Simulation summary

Within HSE06, an N atom (bonded to 1 H at 1.01 Å and 2 Si at 1.70 to 1.75 Å; 4.6 Å into the amorphous Si3N4 from the interface) in a stack of Si3N4/Si(111) (remark: one small model of the interface) is found to have a q_IAO(N) in the ground state of -1.04 e.

An N atom (bonded to 3 Si at 1.72 to 1.91 Å; 1.9 Å from the defect's centre; 5.0 Å into the amorphous Si3N4 from the interface) at a Si dangling bond (backed by three N) (charge -1; 6.9 Å into the amorphous Si3N4 from the interface) in a stack of SiO2 over Si3N4 was studied in HSE06 (remark: one small model of the interface), where its q_IAO(N) in the ground state equals -1.10 e.

Within HSE06, an N atom (bonded to 3 Si at 1.68 to 1.82 Å; 2.8 Å from the defect's centre; 5.1 Å into the amorphous Si3N4 from the interface at the metal face (0001) of Al0.25Ga0.75N) at an N dangling bond (backed by two Si) (charge -1; 3.2 Å into the amorphous Si3N4 from the interface at the metal face (0001) of Al0.25Ga0.75N) in a stack of Si3N4/Al0.25Ga0.75N stack with interfaces on the polar Al0.25Ga0.75N faces (remark: one small model of the interface; the defect has rebonded away from its first site) is found to have a q_IAO(N) in the ground state of -1.10 e.

Within HSE06, an N atom (bonded to 2 Si at 1.69 to 1.72 Å and 1 Ga at 1.91 Å; 0.9 Å into the amorphous Si3N4 from the interface) in a stack of Si3N4/GaN(1-100) (remark: one small model of the interface) is found to have a q_IAO(N) in the ground state of -1.06 e.

An N atom (bonded to 3 Si at 1.69 to 1.85 Å; 1.7 Å from the defect's centre; 0.8 Å into the 4H-SiC from the interface) at a Si dangling bond (backed by two C and one N) (charge +1; 0.9 Å into the 4H-SiC from the interface) in a stack of nitrided SiO2/4H-SiC(11-20) was studied in HSE06 (remark: one small model of the interface), where its q_IAO(N) in the ground state equals -1.04 e.

An N atom (bonded to 3 Si at 1.65 to 1.71 Å; 4.5 Å into the amorphous Si3N4 from the interface) in a stack of non-crystalline Al2O3 layer over a non-crystalline Si3N4 underlayer was studied in HSE06 (remark: one small model of the interface), where its q_IAO(N) in the ground state equals -1.17 e.

An added N atom (bonded to 1 O at 1.32 Å, 1 Zn at 1.92 Å and 1 In at 2.13 Å; 1.1 Å into the amorphous In3GaZn2O8 from the interface) at N on O's site with added H (charge +3; spin moment 1 μB; 1.8 Å into the amorphous In3GaZn2O8 from the interface) in a stack of non-crystalline HfO2 layer over a non-crystalline In3GaZn2O8 underlayer was studied in HSE06 (remark: one small model of the interface; includes a wider rearrangement of the stack; atoms move off their sites; a lower structure may be missing), where its q_IAO(N) in the ground state equals -0.47 e.